DFT results

crystal  space group  method  remark  result
BiGaTeSe  Cm, no. 8  HISS  doubtful  hole eff. mass (directional harmonic avg.) 0.103 m₀
PdLiNaF6  P312, no. 149  mBEEF  doubtful  hole eff. mass (directional harmonic avg.) 5.734 m₀
Nb3LiNa2O6  Cm, no. 8  DFT-PBEsol  -  hole eff. mass (directional harmonic avg.) 0.688 m₀; shear modulus (VRH average) 89.60 GPa; Young's modulus (Voigt–Reuss–Hill average) 223.3 GPa; frequency of the highest optical mode at Γ in the computed cell 631.4 cm-1; energy of mixing ΔE_mix (reference states: LiNbO2 and NaNbO2, both in space group R3m) 19.11 meV atom⁻¹; ν_VRH 0.246
BeMgGe2P4  I-4, no. 82  DFT (LDA)  -  hole eff. mass (directional harmonic avg.) 0.284 m₀
ZnAlAsSe  R3m  PBEsol+D3(BJ)  -  hole eff. mass (directional harmonic avg.) 0.246 m₀; shear modulus (VRH average) 32.20 GPa; Young's modulus (Voigt–Reuss–Hill average) 83.72 GPa; elastic constant C11 120.3 GPa; elastic constant C12 48.86 GPa
Ag2HfI6  R-3  DFT-PBEsol  -  hole eff. mass (directional harmonic avg.) 0.769 m₀
magnesium chromate  P21/c, no. 14  GAM  doubtful  hole eff. mass (directional harmonic avg.) 3.082 m₀
GaLaO2S  P4mm, no. 99  rVV10  doubtful  hole eff. mass (directional harmonic avg.) 0.639 m₀
In3ScLa2Te6  Cm, no. 8  TM  -  hole eff. mass (directional harmonic avg.) 0.257 m₀
Be2K2PAs  P-6m2, no. 187  DFT (r2SCAN)  -  hole eff. mass (directional harmonic avg.) 0.367 m₀
Tl2ICl  Amm2, no. 38  r2SCAN+rVV10  -  hole eff. mass (directional harmonic avg.) 0.379 m₀
Cd3AsClI2  Pm, no. 6  DFT (r2SCAN)  -  hole eff. mass (directional harmonic avg.) 0.298 m₀